Task: estimate the PET-OMat-S (machine-learned potential) result for Sr2BN2Br (R-3m, No. 166) (under biaxial strain of -2% in the (0001) plane).
Answer: ΔE vs. the undeformed cell 5.266 meV/atom and mean in-plane normal stress in the tension-positive convention -1.924 GPa

Task: estimate the DFT (PBEsol) result for ordered Mg0.125Zn0.875O (Pm, No. 6).
Answer: lattice constant a 5.608 Å, unit-cell parameter b 3.247 Å, unit-cell edge length c 10.42 Å, mass density 5.339 g/cm³, average distance from each atom to its closest neighbor 1.971 Å and conventional unit cell angle β 90.00 °

Task: estimate the r2SCAN meta-GGA result for alpha-GdC2 (remark: not the ground state).
Answer: density of electronic states g(E) within roughly 0.2 eV on either side of the Fermi level 0.277 states/eV per atom, ⟨vF⟩ 8.364 10⁵ m/s, spin polarisation in the vicinity of the Fermi level -10.39 % and maximum site-projected spin moment 6.762 μB

Task: estimate the DFT-LDA result for In4N3As (Pmm2, No. 25) (under 20 GPa pressure).
Answer: calculated Eg 0.0 eV

Task: estimate the DFT (PBEsol) result for PbSbAsO6 (P-31c) (-1.2% biaxial strain in the (0001) plane).
Answer: calculated Eg 2.2 eV

Task: estimate the PET-OMat-S+D3(BJ) (machine-learned potential) result for ordered Zn0.5Cd0.5Bi2O6 (Pm, No. 6) (under biaxial strain of +1.6% in the (100) plane).
Answer: cell volume per atom 14 Å^3/atom

Task: estimate the DFT (PBEsol) result for BaInP (I4_1md, No. 109) (under 1.5 GPa pressure).
Answer: relative change in volume ΔV/V0 -3.408 %

Q: What does DFT (PBEsol) give for CoNiSi4 (R-3m)?
A: The cell volume per atom is 13 Å^3/atom.

Task: estimate the SevenNet-0+D3(BJ) (machine-learned potential) result for MgMnSe2 (P-4m2).
Answer: cell volume per atom 25 Å^3/atom

Task: estimate the DFT-LDA result for Pt3Hg (Pm-3m, No. 221) (under biaxial strain of +1.6% in the (111) plane).
Answer: cell volume per atom 16 Å^3/atom

Q: What does HSE06@PBE give for Ba2ZnMoO6 (Fm-3m) (-1.5% biaxial strain in the (001) plane)?
A: The calculated lowest direct band-gap energy E_dir is 4.204 eV.

Q: What does DFT (PBEsol) give for HfSiSe (P4/nmm, No. 129) (with the lattice vectors of HfSiS)?
A: The calculated Eg is 0.0 eV.

Task: estimate the MACE-MPA-0 (machine-learned potential) result for 1T-SnSSe (remark: doubtful: it includes the strain energy of another functional's geometry).
Answer: formation energy per atom -0.3 eV per atom

Task: estimate the rev-vdW-DF2 result for MoSn2S3Se3 (P3m1, No. 156).
Answer: mass density 5.449 g/cm³, average distance from each atom to its closest neighbor 2.596 Å, lattice constant a 3.619 Å, unit-cell edge length c 17.91 Å and average nearest-neighbor distance at the 6-coordinate Mo site 2.599 Å

Task: estimate the DFT (PBE) result for Ba3HfTi2O9 (Pmm2).
Answer: cell volume per atom 14 Å^3/atom

Q: What does MACE-MPA-0 (machine-learned potential) give for MgSiAs2 (R-3m, No. 166) (+3% biaxial strain parallel to (0001), zero out-of-plane strain)?
A: The frequency of the lowest Γ-point optical mode (negative values denote imaginary frequencies) is 105.9 cm⁻¹.

Task: estimate the MACE-MPA-0 (machine-learned potential) result for AlNbO4 (P-4m2).
Answer: frequency of the lowest Γ-point optical mode (negative values denote imaginary frequencies) 31.60 cm⁻¹

Q: What does DFT (PBEsol) give for YC3O6H3 (R3m)?
A: The cell volume per atom is 9 Å^3/atom.

Q: What does HSE06 hybrid DFT give for YGa5N6 (P-3m1, No. 164)?
A: The calculated lowest direct band-gap energy E_dir is 2.038 eV.

Q: What does DFT (PBE) give for LaYGa2O6 (P4/mmm, No. 123) (under 3 GPa pressure)?
A: The electron effective mass is 0.57 m_0.

Task: estimate the DFT (PBEsol) result for ScCu3In2O6 (C2/m, No. 12) (under biaxial strain of +0.8% in the (001) plane) (remark: doubtful).
Answer: harmonic mean of the directional hole effective masses 2.656 m_0

Task: estimate the RPBE result for ScYN2 (P4/mmm).
Answer: elastic stiffness constant C33 327.9 GPa and elastic stiffness constant C44 137.9 GPa

Q: What does r²SCAN+D3(BJ)-ATM give for InOCl (Fddd, No. 70)?
A: The formation energy per atom is -1.4 eV per atom.

Q: What does GFN1-xTB (tight binding) give for ordered W0.25Mo0.75S1.5Se0.5 (P-6m2, No. 187) (remark: doubtful: it relaxed to a cell whose proportions differ from the given one's by over 8%)?
A: The cell volume per atom is 18 Å^3/atom.

Q: What does DFT (PBEsol) give for cubic perovskite PbTiO3 (remark: doubtful)?
A: The electron effective mass is 0.65 m_0.

Task: estimate the PET-OMat-S (machine-learned potential) result for Pt3PdGeSi3 (Pm) (+4.5% biaxial strain in the (100) plane, other dimensions held).
Answer: ΔE vs. the undeformed cell 55.69 meV/atom and mean in-plane normal stress in the tension-positive convention 11.04 GPa

Q: What does LAK give for Mn2FeNi (P4/mmm)?
A: The net magnetic moment μ is 2.7 Bohr magnetons per atom.

As measured, SnO2 (P42/mnm) has a band gap of 3.7 eV (rutile, 0 K).
Q: What does r2SCAN meta-GGA give for rutile SnO2 (P4_2/mnm, No. 136)?
A: The calculated lowest direct band-gap energy E_dir is 1.431 eV.

Q: What does r2SCAN meta-GGA give for L12 NiPt3 (Pm-3m)?
A: The net magnetic moment μ is 0.0 Bohr magnetons per atom.

Q: What does DFT (PBEsol) give for L10 TiGa (remark: without LO-TO splitting)?
A: The maximum zone-center phonon frequency (no LO-TO splitting) is 272 cm⁻¹.

Q: What does DFT-LDA give for NiCuIn3 (P3m1, No. 156) (under uniaxial strain of -1% in the [1-100] direction)?
A: The density of electronic states g(E) within roughly 0.2 eV on either side of the Fermi level is 0.235 states/eV per atom.

Q: What does PET-OMAD-S (machine-learned potential) give for NaLuAg8Sb4 (C2/m, No. 12)?
A: The frequency of the lowest Γ-point optical mode (negative values denote imaginary frequencies) is 25.80 cm⁻¹.